Task: estimate the PBEsol result for tetragonal ordered AlAs0.75Sb0.25 (I-42m).
Answer: VRH Poisson's ratio 0.270, empirical-model Hv 5.449 GPa, speed of sound (longitudinal, polycrystalline) 5.441 km s⁻¹, transverse acoustic velocity v_T in polycrystalline form 3.055 km s⁻¹ and elastic Debye temperature θ_D 349.0 K